{"formula": "Fe2PaVO8", "sg": "I-4m2", "xc": "r²SCAN+U", "electron density of states mass [m_e]": 9.1, "effective density of conduction states at 300 K [per cm³]": 6.8e+20, "distance to the next conduction band of its spin [eV]": 0.00, "hole mass [m_e]": 1.4, "hole density of states mass [m_e]": 3.6, "effective density of valence states at 300 K [per cm³]": 1.7e+20}
{"formula": "CsNa2I3", "sg": "Immm", "xc": "r²SCAN+rVV10", "electron density of states mass [m_e]": 0.33, "effective density of conduction states at 300 K [per cm³]": 4.8e+18, "distance to the next conduction band [eV]": 1.00, "hole mass [m_e]": 1.5, "hole density of states mass [m_e]": 1.8, "effective density of valence states at 300 K [per cm³]": 6e+19}
{"formula": "Hf(HPO3)2", "sg": "P-3m1", "xc": "r²SCAN+rVV10", "electron density of states mass [m_e]": 0.99, "effective density of conduction states at 300 K [per cm³]": 2.5e+19, "distance to the next conduction band [eV]": 0.39, "hole mass [m_e]": 2.0, "hole density of states mass [m_e]": 2.5, "effective density of valence states at 300 K [per cm³]": 9.9e+19}
{"formula": "NiSb2F8·6H2O", "sg": "P21/c", "xc": "r²SCAN+U+rVV10", "electron density of states mass [m_e]": 8.7, "effective density of conduction states at 300 K [per cm³]": 6.4e+20, "distance to the next conduction band of its spin [eV]": 0.00, "distance to the conduction bottom of the other spin [eV]": 0.34, "hole mass [m_e]": 28, "hole density of states mass [m_e]": 8.1}
{"formula": "Ca2Ti7O16", "sg": "R-3", "xc": "r²SCAN", "electron density of states mass [m_e]": 16, "effective density of conduction states at 300 K [per cm³]": 1.6e+21, "distance to the next conduction band [eV]": 0.00, "hole mass [m_e]": 3.7, "hole density of states mass [m_e]": 4.0, "effective density of valence states at 300 K [per cm³]": 2e+20}
{"formula": "KMg6(P3O10)(P2O7)2", "sg": "P21/m", "xc": "r²SCAN", "electron density of states mass [m_e]": 0.49, "effective density of conduction states at 300 K [per cm³]": 8.6e+18, "distance to the next conduction band [eV]": 0.05, "hole mass [m_e]": 8.2, "hole density of states mass [m_e]": 5.6, "effective density of valence states at 300 K [per cm³]": 3.4e+20}
{"formula": "K3B3O4(OH)4·2H2O", "sg": "Cmc21", "xc": "r²SCAN", "electron density of states mass [m_e]": 0.61, "effective density of conduction states at 300 K [per cm³]": 1.2e+19, "distance to the next conduction band [eV]": 1.42, "hole mass [m_e]": 20, "hole density of states mass [m_e]": 14, "effective density of valence states at 300 K [per cm³]": 1.3e+21}
{"formula": "beta-gallium monoselenide", "xc": "r²SCAN+rVV10", "electron density of states mass [m_e]": 0.60, "effective density of conduction states at 300 K [per cm³]": 1.2e+19, "distance to the next conduction band [eV]": 0.03, "hole mass [m_e]": 0.38, "hole density of states mass [m_e]": 0.73, "effective density of valence states at 300 K [per cm³]": 1.6e+19, "observed": "hole mass = 0.2 m_e (hexagonal, along c)"}
{"formula": "Bi2Cu2HfO4Se2", "sg": "I4/mmm", "xc": "r²SCAN", "electron density of states mass [m_e]": 0.25, "effective density of conduction states at 300 K [per cm³]": 3.1e+18, "distance to the next conduction band [eV]": 0.82, "hole mass [m_e]": 0.89, "hole density of states mass [m_e]": 2.9, "effective density of valence states at 300 K [per cm³]": 1.2e+20}
{"formula": "Tl2CdNiF6", "sg": "Fm-3m", "xc": "r²SCAN+U", "electron density of states mass [m_e]": 0.67, "effective density of conduction states at 300 K [per cm³]": 1.4e+19, "distance to the next conduction band of its spin [eV]": 0.29, "hole mass [m_e]": 2.7, "hole density of states mass [m_e]": 6.4, "effective density of valence states at 300 K [per cm³]": 4.1e+20}
{"formula": "KSr2PuO6", "sg": "P21/c", "xc": "r²SCAN", "electron density of states mass [m_e]": 18, "effective density of conduction states at 300 K [per cm³]": 1.9e+21, "distance to the next conduction band of its spin [eV]": 0.00, "distance to the conduction bottom of the other spin [eV]": 0.14, "hole mass [m_e]": 4.0, "hole density of states mass [m_e]": 2.1}
{"formula": "VO (vanadium(II) oxide)", "sg": "Pmmn", "xc": "r²SCAN+U", "electron density of states mass [m_e]": 1.6, "effective density of conduction states at 300 K [per cm³]": 5.2e+19, "distance to the next conduction band of its spin [eV]": 0.06, "hole mass [m_e]": 4.2, "hole density of states mass [m_e]": 12, "effective density of valence states at 300 K [per cm³]": 1e+21}
{"formula": "Rb2Be(SO4)2·2H2O", "sg": "P21/c", "xc": "r²SCAN", "electron density of states mass [m_e]": 0.55, "effective density of conduction states at 300 K [per cm³]": 1e+19, "distance to the next conduction band [eV]": 0.83, "hole density of states mass [m_e]": 22, "effective density of valence states at 300 K [per cm³]": 2.6e+21, "distance to the next valence band [eV]": 0.00}
{"formula": "NiCrO4 (nickel(II) chromate)", "sg": "C2/m", "xc": "r²SCAN+U", "electron density of states mass [m_e]": 4.4, "effective density of conduction states at 300 K [per cm³]": 2.3e+20, "distance to the next conduction band of its spin [eV]": 0.04, "distance to the conduction bottom of the other spin [eV]": 0.02, "hole mass [m_e]": 5.0, "hole density of states mass [m_e]": 4.1}
{"formula": "(NH4)2TcCl6", "sg": "Fm-3m", "xc": "r²SCAN+rVV10", "electron density of states mass [m_e]": 3.0, "effective density of conduction states at 300 K [per cm³]": 1.3e+20, "distance to the next conduction band of its spin [eV]": 0.14, "hole mass [m_e]": 2.3, "hole density of states mass [m_e]": 3.5, "effective density of valence states at 300 K [per cm³]": 1.6e+20}
{"formula": "CsNpSeS", "sg": "P-3m1", "xc": "r²SCAN+rVV10", "electron density of states mass [m_e]": 0.60, "effective density of conduction states at 300 K [per cm³]": 1.2e+19, "distance to the next conduction band of its spin [eV]": 0.25, "distance to the conduction bottom of the other spin [eV]": 0.44, "hole mass [m_e]": 0.79, "hole density of states mass [m_e]": 1.2}
{"formula": "C8H10O4", "sg": "P-1", "xc": "r²SCAN+rVV10", "electron density of states mass [m_e]": 3.3, "effective density of conduction states at 300 K [per cm³]": 1.5e+20, "distance to the next conduction band [eV]": 2.35, "hole mass [m_e]": 4.7, "hole density of states mass [m_e]": 7.8, "effective density of valence states at 300 K [per cm³]": 5.4e+20}
{"formula": "WMo2Te6", "sg": "P-6m2", "xc": "r²SCAN+rVV10", "electron density of states mass [m_e]": 2.1, "effective density of conduction states at 300 K [per cm³]": 7.7e+19, "distance to the next conduction band [eV]": 0.01, "hole mass [m_e]": 1.2, "hole density of states mass [m_e]": 2.4, "effective density of valence states at 300 K [per cm³]": 9.2e+19}
{"formula": "Pr5Si2O8(SeO3)3F", "sg": "P-1", "xc": "r²SCAN", "electron density of states mass [m_e]": 6.6, "effective density of conduction states at 300 K [per cm³]": 4.2e+20, "distance to the next conduction band [eV]": 0.03, "hole mass [m_e]": 6.2, "hole density of states mass [m_e]": 6.4, "effective density of valence states at 300 K [per cm³]": 4.1e+20}
{"formula": "La2GeB2O8", "sg": "Pbcn", "xc": "r²SCAN", "electron density of states mass [m_e]": 1.2, "effective density of conduction states at 300 K [per cm³]": 3.3e+19, "distance to the next conduction band [eV]": 0.00, "hole mass [m_e]": 3.7, "hole density of states mass [m_e]": 5.1, "effective density of valence states at 300 K [per cm³]": 2.9e+20}
{"formula": "Ag2AlSbS4", "sg": "P1", "xc": "r²SCAN", "electron density of states mass [m_e]": 1.6, "effective density of conduction states at 300 K [per cm³]": 5.1e+19, "distance to the next conduction band [eV]": 0.62, "hole mass [m_e]": 1.2, "hole density of states mass [m_e]": 2.0, "effective density of valence states at 300 K [per cm³]": 7.2e+19}
{"formula": "Cs2LiPa2Se6", "sg": "C2/m", "xc": "r²SCAN+rVV10", "electron density of states mass [m_e]": 9.7, "effective density of conduction states at 300 K [per cm³]": 7.6e+20, "distance to the next conduction band of its spin [eV]": 0.00, "distance to the conduction bottom of the other spin [eV]": 0.26, "hole mass [m_e]": 39, "hole density of states mass [m_e]": 11}
{"formula": "Pb5Cu2(CO3)(SO4)3(OH)6", "sg": "Pmn21", "xc": "r²SCAN+rVV10", "electron density of states mass [m_e]": 10, "effective density of conduction states at 300 K [per cm³]": 8.4e+20, "distance to the next conduction band of its spin [eV]": 0.00, "hole mass [m_e]": 6.4, "hole density of states mass [m_e]": 6.6, "effective density of valence states at 300 K [per cm³]": 4.2e+20}
{"formula": "K3Mg2SnCl9", "sg": "P-3m1", "xc": "r²SCAN+rVV10", "electron density of states mass [m_e]": 0.45, "effective density of conduction states at 300 K [per cm³]": 7.5e+18, "distance to the next conduction band [eV]": 0.25, "hole mass [m_e]": 2.6, "hole density of states mass [m_e]": 6.3, "effective density of valence states at 300 K [per cm³]": 3.9e+20}